First-principles data

diamond cubic Si (Fd-3m), Ga on Si's site next to interstitial Co, charge 0, spin 1, about C3v symmetry, nucleus: Si with 4 Si at 2.35 to 2.36 Å, 4.55 Å from the atom with the most spin, mean of 3 alike; hybrid DFT (HSE06) (remark: the isotropic part lacks core polarization); ²⁹Si principal hyperfine coupling constant (smallest in magnitude) -3.40 MHz; intermediate-magnitude principal value of the ²⁹Si hyperfine tensor -3.55 MHz; silicon-29 hyperfine interaction along the principal axis of strongest coupling -4.92 MHz
3C-SiC, vacancy-phosphorus pair (V_C–P_Si), 3C polytype, charge 0, spin 1/2, about Cs symmetry, nucleus: Si with 4 C at 1.87 to 1.89 Å, 3.03 Å from the atom with the most spin; hybrid DFT (HSE06) (remark: the isotropic part lacks core polarization); ²⁹Si principal hyperfine coupling constant (smallest in magnitude) -18.9 MHz; intermediate-magnitude principal value of the ²⁹Si hyperfine tensor -19.7 MHz; silicon-29 hyperfine interaction along the principal axis of strongest coupling -27.8 MHz